Formula; Symmetry; System; Method; Lowest optical phonon frequency at Γ (imaginary shown as negative) [1/cm]
rhombohedral AgCrO2; R-3m; in the unit cell of NaCrO2; MACE-MPA-0 (machine-learned potential); -30.33